| crystal | system | method | remark | result |
|---|---|---|---|---|
| a-InZnO (In:Zn = 1:2) | In atom (bonded to 6 O; 3.95 Å from the defect) at an O vacancy (charge +2; the missing O was bonded to 2 In and 2 Zn; nearest metals In at 2.2 Å, Zn at 2.2 Å, In at 2.3 Å, Zn at 2.8 Å and Zn at 3.4 Å) | HSE06 on r²SCAN geometries | such values missed their lab check, which had only other elements; a learned potential made the glass | quadrupole coupling C_Q of ¹¹⁵In 357 MHz |
| hydroxylated (-111) surface of monoclinic HfO2 with 2.3 terminal and 2.3 bridging OH groups per nm² | C atom (in C12H30N4W; bonded to 3 H and C; 4.7 Å above the adsorbate-free surface's top heavy atom; one of 3 alike) of reacted W(NtBu)2(NMe2)2 (turned into C12H31N4OW (with OH from the slab, on Hf and O)), adsorbate coverage of 0.57 per nm² | r²SCAN ΔSCF on r²SCAN+rVV10 geometries | its lab check passed, but had no case like this; other products may be lower | core-level C 1s binding energy (from the vacuum level of the adsorbate-free surface, calibrated to one measured line) 290.06 eV |